non-crystalline InGaZnO4 formed by cooling at 3 kelvin per picosecond, O atom (neighbours Ga at 1.84 Å (which has 4 O), Ga at 1.85 Å (4 O), In at 2.15 Å (6 O)), defect-free, melt-quenched sample 2, broadened by 1 eV, energy scale aligned to the experimental peak of ZnO | r²SCAN with half a core hole (remark: not checked against measurements; a learned potential made the glass) | σ_peak (O K-edge absorption, 1st of 3 peaks) 0.84 Mb | absolute height of the 2nd of 3 peaks in the oxygen K-edge absorption spectrum 1.24 Mb | peak absorption cross section σ_peak at the oxygen K edge (3rd peak out of 3) 0.49 Mb